DFT results

the study of doping limits (r²SCAN, against HSE06's band edges) predicts that AcAs (space group Fm-3m) has a n-type doping limit below the conduction-band bottom of -2.30 eV and a p-type doping limit above the valence-band top of -0.52 eV.
the study of doping limits (r²SCAN+rVV10, against HSE06's band edges) predicts that Ba2YInTe5 (space group Cmc21) has a n-type doping limit below the conduction-band bottom of -0.26 eV, a p-type doping limit above the valence-band top of -0.13 eV and a lower doping limit of -0.26 eV.
the study of doping limits (r²SCAN+rVV10, against HSE06's band edges) gives YInSe2 (space group R-3m) a n-type doping limit below the conduction-band bottom of 1.07 eV and a p-type doping limit above the valence-band top of -0.46 eV.
the study of doping limits (r²SCAN+rVV10, against HSE06's band edges) predicts that Mg7TeBr12 (space group R-3) has a n-type doping limit below the conduction-band bottom of 0.652 eV and a p-type doping limit above the valence-band top of 1.72 eV.
the study of doping limits (r²SCAN+rVV10, against HSE06's band edges) gives Cu2Ga2Te3S (space group C2) a n-type doping limit below the conduction-band bottom of 0.721 eV and a p-type doping limit above the valence-band top of -0.32 eV.
the study of doping limits (r²SCAN, against HSE06's band edges) gives Mg3Nb2O8 (space group C2/m) a n-type doping limit below the conduction-band bottom of 0.80 eV and a p-type doping limit above the valence-band top of 1.80 eV.
the study of doping limits (r²SCAN, against HSE06's band edges) predicts that wurtzite GaN (space group P63mc) has a n-type doping limit below the conduction-band bottom of -1.21 eV and a p-type doping limit above the valence-band top of 0.14 eV.
the study of doping limits (r²SCAN+rVV10, against HSE06's band edges) gives Cd4BeS5 (space group I-4) a n-type doping limit below the conduction-band bottom of -0.40 eV and a p-type doping limit above the valence-band top of -0.03 eV.
the study of doping limits (r²SCAN, against HSE06's band edges) gives SrGa2O4 (space group Pnma) a n-type doping limit below the conduction-band bottom of 1.11 eV and a p-type doping limit above the valence-band top of 1.66 eV.
the study of doping limits (r²SCAN, against HSE06's band edges) predicts that Cd4ZnS5 (space group R3m) has a n-type doping limit below the conduction-band bottom of -0.54 eV and a p-type doping limit above the valence-band top of 0.00 eV.
the study of doping limits (r²SCAN+rVV10, against HSE06's band edges) gives Cd4GeSe6 (space group Cc) a n-type doping limit below the conduction-band bottom of -0.23 eV and a p-type doping limit above the valence-band top of 0.39 eV.
the study of doping limits (r²SCAN+rVV10, against HSE06's band edges) predicts that Be2TeSe (space group I-42d) has a n-type doping limit below the conduction-band bottom of 0.51 eV, a p-type doping limit above the valence-band top of -0.69 eV and a higher doping limit of 0.51 eV.
the study of doping limits (r²SCAN, against HSE06's band edges) predicts that chalcopyrite CuGaS2 (space group I-42d) has a n-type doping limit below the conduction-band bottom of 0.71 eV and a p-type doping limit above the valence-band top of -0.33 eV.
the study of doping limits (r²SCAN+rVV10, against HSE06's band edges) predicts that Sb2Se2S (space group R-3m) has a n-type doping limit below the conduction-band bottom of 0.02 eV and a p-type doping limit above the valence-band top of -0.42 eV.
the study of doping limits (r²SCAN, against HSE06's band edges) gives Al5C3N (space group P63mc) a n-type doping limit below the conduction-band bottom of 0.45 eV and a p-type doping limit above the valence-band top of 1.20 eV.
the study of doping limits (r²SCAN+rVV10, against HSE06's band edges) predicts that calcite-type InBO3 (space group R-3c) has a n-type doping limit below the conduction-band bottom of -0.67 eV.